At the PBEsol+D3(BJ) level, C4H6Te2 in Fdd2, #43 shows a theoretical E_g^dir of 2.199 eV.
According to rev-vdW-DF2, ordered TaTe1.75S0.25 in Pm, #6 (+3% biaxial strain in the (001) plane) has a D(E) averaged from about 0.4 eV below to about 0.4 eV above E_F of 0.564 states/eV per atom, a strain energy of 18.81 meV per atom and an average of the two in-plane principal stresses (tension taken as positive) of 3.790 GPa.
According to PBEsol, RaCrS2 in P4/nmm, #129 (+1.5% biaxial strain in the (001) plane) has an atomic volume of 24.6 A^3/atom.
According to HSE12s, ScCo2Sn in P4/mmm, #123 (P4/mmm order with 67% unlike pairs) has a magnetization M of 0.47 μB/atom. In the lab, ScCo2Sn (Fm-3m) shows a saturation moment per atom of 0.255 μB (at 4.2 or 5 K).
According to PBEsol, CoAg6Al in P4/mmm (+1.5% biaxial strain in the (001) plane) has a magnetization M of 0.00 μB/atom.
At the r2SCAN level, SrAg2GeS2Se2 in P1, #1 (-3% biaxial strain in the (010) plane, other dimensions held) shows a theoretical E_g^dir of 0.474 eV.
According to r2SCAN, SnCdSe2 in P4/mmm, #123 (on the lattice of SnGeSe2) has a D(E) averaged from about 0.2 eV below to about 0.2 eV above E_F of 0.171 states/eV per atom and an average band velocity magnitude at E_F of 7.451 10⁵ m/s.
At the HSE06 level, YZnAl in P63/mmc, #194 (on the lattice of YZnSn) shows a D(E) averaged from about 0.4 eV below to about 0.4 eV above E_F of 0.509 states/eV per atom.
According to PET-OMat-S (machine-learned potential), AgHgSI in Pmma, #51 (+1.6% biaxial strain in the (001) plane) has a strain energy of 1.314 meV per atom and an average of the two in-plane principal stresses (tension taken as positive) of 0.432 GPa.
At the PBEsol level, Ta2Nb2VC5 in R3m (+1.5% biaxial strain in the (0001) plane) shows an atomic volume of 10.8 A^3/atom.
According to LDA, Fe7Pb7F34 in C2/m (remark: not the ground state; doubtful: it includes the strain energy of another functional's geometry) has a formation energy per atom of -2.33 eV/atom.
At the BLYP level, KHgTlCl6 in P312, #149 (remark: doubtful) shows a hole effective mass (harmonic mean over directions) of 3.438 m0.
According to RPA@r2SCAN, NiAg3 in P63/mmc, #194 has a formation energy per atom of 0.18 eV/atom.
According to r2SCAN, Hf3PdCoAgAl3 in P-6, #174 has a mass per unit volume of 9.749 g/cm3, an avg. NN distance r_NN of 2.618 angstrom, a cell parameter a of 7.211 angstrom, a lattice parameter c of 3.365 angstrom and an average distance from the Ag site to its 6 nearest neighbors of 2.597 angstrom.
According to RPA@PBEsol, Co3NiAl4 in Im-3m (remark: doubtful: it includes the strain energy of another functional's geometry) has a formation energy per atom of -0.49 eV/atom.
At the PBEsol level, B19 TiAu in Pmma shows a magnetization M of 0.26 μB/atom.
According to HLE17, orthorhombic AgCNS in Pnnm, #58 has a theoretical E_g^dir of 3.812 eV.
According to LAK, GePb2 in P-3m1, #164 has a D(E) averaged from about 0.4 eV below to about 0.4 eV above E_F of 0.508 states/eV per atom.
At the PBEsol level, RuZr5N5 in C2/m, #12 shows an atomic volume of 12.5 A^3/atom.
According to HSE06+D3(BJ), C4H7BrINS2 in Cc, #9 has a theoretical E_g^dir of 3.489 eV.
According to HSE06, SrBi2PbO6 in R3 has a theoretical electronic band gap of 3.03 eV.
According to SevenNet-0 (machine-learned potential), Hf4GaO8 in F-43m, #216 has an atomic volume of 15.9 A^3/atom.
According to DD-r2SCANH, C8H8BrNO2 in P21, #4 (+4.5% shear strain between [100] and [010]) has a theoretical E_g^dir of 5.099 eV.
According to GW (G0W0 from r2SCAN), HMgOF in Pmn21, #31 has a theoretical electronic band gap of 8.94 eV.